Computed values

Task: estimate the r2SCAN on r2SCAN+rVV10 geometries result for an O atom (bonded to H and C, and to Hf of the surface; donating an H bond to O) of intact adsorbed BuOH on OH-terminated amorphous HfO2 (6.7 OH nm⁻²) (adsorption density 0.84 nm⁻²) (remark: one small patch, and a learned potential made the glass).
Answer: Bader charge of O (ground state) -1.27 e, Bader charge of O (with the core hole, counting its charge) -0.77 e and adsorbate's gain of Bader electrons with the core hole (which overstates the charge transfer) 0.19

Task: estimate the r²SCAN result for C on O's site in MgO [Fm-3m] (charge +4).
Answer: Bader charge of O (one atom 3.7 Å from the defect's centre) -1.66 e

Q: What does r2SCAN on r2SCAN+rVV10 geometries give for an O atom (in O4Ru; bonded to Ru) of reacted RuO4 (split into O3Ru (on Mo) and O (on Mo)) on Mo(110), with half a layer of O in threefold hollows (2×1) (coverage 0.89 per nm²) (remark: other products may be lower)?
A: The Bader charge of O (ground state) is -0.57 e, the Bader charge of O (with the core hole, counting its charge) is -0.48 e and the adsorbate's gain of Bader electrons with the core hole (which overstates the charge transfer) is 0.97.

Task: estimate the r2SCAN on r2SCAN+rVV10 geometries result for an O atom (in CH3O; bonded to C, and to Si of the surface; accepting an H bond from O) of reacted Hf(OMe)4 (split into C3H9HfO3 (on O and Si) and CH3O (on Si)) on dried a-SiO2 with strained, exposed Si atoms and 1.4 free OH groups per nm² (adsorption density 0.69 nm⁻²) (remark: one small patch, and a learned potential made the glass; the surface is metastable, as it has a lower form; other products may be lower).
Answer: Bader charge of O (ground state) -1.38 e, Bader charge of O (with the core hole, counting its charge) -0.77 e and adsorbate's gain of Bader electrons with the core hole (which overstates the charge transfer) 0.13

Task: estimate the r2SCAN on r2SCAN+rVV10 geometries result for a surface O atom (bonded to Ga and In, and to Zn of the adsorbate; 1.0 Å below the adsorbate-free surface's top heavy atom; one of 2 alike) beside reacted ZnEt2 (split into C2H5Zn (on O) and C2H5 (on In)) on bare amorphous InGaZnO4 (coverage 0.86 per nm²) (remark: one small patch, and a learned potential made the glass; other products may be lower).
Answer: Bader charge of O (ground state) -1.27 e, Bader charge of O (with the core hole, counting its charge) -0.78 e and range of the initial-state O 1s shifts over the like atoms (highest less lowest) 0.27 eV

Q: What does r2SCAN on r2SCAN+rVV10 geometries give for an O atom (bonded to C; one of 4 alike) of intact adsorbed Cr(CO)6 on Si(100)-p(2×2) (clean, buckled dimers) (adsorption density 0.85 nm⁻²)?
A: The Bader charge of O (ground state) is -1.14 e and the range of the initial-state O 1s shifts over the like atoms (highest less lowest) is 0.43 eV.

Q: What does r2SCAN on r2SCAN+rVV10 geometries give for an O atom (in OH; bonded to H, and to Si of the surface; accepting an H bond from O) of reacted H2O2 (split into OH (on Si) and OH (on Co and Si)) on clean Si-Co-Si trilayer-terminated CoSi2(111) (adsorption density 0.91 nm⁻²) (remark: other products may be lower)?
A: The Bader charge of O (ground state) is -1.46 e, the Bader charge of O (with the core hole, counting its charge) is -0.91 e and the adsorbate's gain of Bader electrons with the core hole (which overstates the charge transfer) is 0.33.

Q: What does r²SCAN give for the Al-C pair (Al_In–C_O) in cubic diindium trioxide (net charge +2, at the In lattice position having 6 O atoms 2.13 to 2.23 Å away)?
A: The Bader charge of O (mean over 2 atoms 2.1 Å from the defect's centre) is -1.45 e, the Bader charge of O (one atom 2.2 Å from the defect's centre) is -1.29 e, the Bader charge of O (one atom 2.3 Å from the defect's centre) is -1.29 e, the Bader charge of O (one atom 2.8 Å from the defect's centre) is -1.42 e, the Bader charge of In (one atom 3.0 Å from the defect's centre) is 1.57 e and the Bader charge of In (one atom 3.1 Å from the defect's centre) is 1.74 e.

Task: estimate the r²SCAN result for interstitial N (N_i) in hafnium zirconate [No. 7] (polar orthorhombic phase, Hf and Zr in alternate (001) planes, charge +1, atom: O with 1 N at 1.41 Å, 2 Zr at 2.13 to 2.26 Å and 1 Hf at 2.62 Å, 1.4 Å from the defect).
Answer: Bader charge of O (ground state) -0.88 e and change in the Bader charge of O (from the perfect crystal) 0.44 e

Q: What does r²SCAN give for the F-H pair (F_O–H_i) in β-gallium sesquioxide (charge 0, on the O site with 3 Ga at 1.84 to 1.94 Å, atom: O with 3 Ga at 1.84 to 1.87 Å, 2.3 Å from the defect)?
A: The Bader charge of O (ground state) is -1.30 e and the change in the Bader charge of O (from the perfect crystal) is 0.00 e.

Task: estimate the r2SCAN on r2SCAN+rVV10 geometries result for a surface O atom (bonded to 3 Al, and to Al of the adsorbate; 1.6 Å below the adsorbate-free surface's top heavy atom) beside reacted AlMe3 (split into C2H6Al (on O) and CH3 (on Al)) on OH-terminated amorphous Al2O3 (7.2 OH nm⁻²) (adsorption density 0.90 nm⁻²) (remark: one small patch, and a learned potential made the glass; the surface is metastable, as it has a lower form; other products may be lower).
Answer: Bader charge of O (ground state) -1.69 e and Bader charge of O (with the core hole, counting its charge) -0.98 e

Task: estimate the r²SCAN result for N on O's site next to a vacancy of O in Cu2O [Pn-3m] (charge -1, atom: O with 4 Cu at 1.84 to 1.95 Å, 3.4 Å from the defect) (remark: the vacancy's electrons may be shared out unevenly).
Answer: Bader charge of O (ground state) -1.11 e and change in the Bader charge of O (from the perfect crystal) -0.01 e

Task: estimate the r2SCAN on r2SCAN+rVV10 geometries result for an O atom (bonded to S) of intact adsorbed MeSO3H on clean (100)-oriented TiN surface (adsorption density 0.86 nm⁻²) (remark: at best metastable, as a reacted form is lower; the hole is probably overscreened in this small cell; a charge-transfer final state, so the main line may lie higher).
Answer: Bader charge of O (with the core hole, counting its charge) -0.83 e and adsorbate's gain of Bader electrons with the core hole (which overstates the charge transfer) 0.80

Q: What does r²SCAN give for an O atom (bonded to 3 W at 2.09 to 2.15 Å and 1 Hf at 2.25 Å; 1.4 Å outside the electrode's outer plane) in a stack of a-HfO2 between two W(110) contacts (6.2 extra O/nm²) (remark: one small model of the interface; the stack has a lower, rebuilt form)?
A: The Bader charge of O (ground state) is -1.25 e.

Q: What does r2SCAN on r2SCAN+rVV10 geometries give for an O atom (bonded to Mo, and to Al of the surface) of intact adsorbed MoO2Cl2 on clean (10-10)-oriented AlN surface (adsorption density 1.08 nm⁻²) (remark: partly dissociated, with a bond stretched by over 18%; at best metastable, as a reacted form is lower; less sure, as electrons probably drifted into a level that the hole pulls down)?
A: The Bader charge of O (with the core hole, counting its charge) is -0.73 e and the adsorbate's gain of Bader electrons with the core hole (which overstates the charge transfer) is 0.34.

Task: estimate the r²SCAN result for vanadium on the Zr site in m-zirconium(IV) oxide (charge +1, atom: O with 3 Zr at 2.06 to 2.14 Å, 2.8 Å from the defect).
Answer: Bader charge of O (ground state) -1.30 e and change in the Bader charge of O (from the perfect crystal) 0.06 e

Task: estimate the r²SCAN result for the O-O pair (O_i–O_i) in bixbyite yttrium sesquioxide (defect charge of 0).
Answer: Bader charge of O (one atom 1.5 Å from the defect's centre) -0.78 e, Bader charge of Y (one atom 1.6 Å from the defect's centre) 2.21 e, Bader charge of O (mean over 2 atoms 1.6 Å from the defect's centre) -0.73 e, Bader charge of O (one atom 2.2 Å from the defect's centre) -1.44 e, Bader charge of O (one atom 2.3 Å from the defect's centre) -0.84 e and Bader charge of Y (one atom 2.4 Å from the defect's centre) 2.21 e

Q: What does r²SCAN give for the F-F pair (F_O–F_O) in rutile titanium(IV) oxide (defect charge of +2)?
A: The Bader charge of O (mean over 2 atoms 2.2 Å from the defect's centre) is -1.16 e, the Bader charge of Ti (mean over 2 atoms 2.4 Å from the defect's centre) is 2.34 e, the Bader charge of Ti (mean over 4 atoms 2.9 Å from the defect's centre) is 2.34 e, the Bader charge of O (mean over 2 atoms 3.3 Å from the defect's centre) is -1.18 e, the Bader charge of O (mean over 4 atoms 3.6 Å from the defect's centre) is -1.16 e and the Bader charge of O (mean over 2 atoms 4.0 Å from the defect's centre) is -1.16 e.

Task: estimate the r²SCAN result for In on the Zn site (In_Zn) in wurtzite zinc monoxide (defect charge of +1).
Answer: Bader charge of O (mean over 4 atoms 2.1 Å from the defect's centre) -1.26 e, Bader charge of O (one atom 3.1 Å from the defect's centre) -1.28 e and Bader charge of Zn (mean over 10 atoms 3.3 Å from the defect's centre) 1.27 e

Task: estimate the r2SCAN on r2SCAN+rVV10 geometries result for a surface O atom (bonded to 3 Ir, and to Al of the adsorbate; 0.1 Å above the adsorbate-free surface's top heavy atom) beside intact adsorbed AlEt3 on Ir(111), with a quarter layer of O in fcc hollows (2×2) (coverage 0.98 per nm²) (remark: at best metastable, as a reacted form is lower).
Answer: Bader charge of O (ground state) -1.11 e and Bader charge of O (with the core hole, counting its charge) -0.79 e

Q: What does r²SCAN give for the Sb-vacancy pair (Sb_Sn–v_Sn) in cassiterite (tin(IV) oxide) (charge -3, atom: O with 2 Sn at 1.92 to 1.95 Å, 2.2 Å from the defect)?
A: The Bader charge of O (ground state) is -1.24 e and the change in the Bader charge of O (from the perfect crystal) is 0.05 e.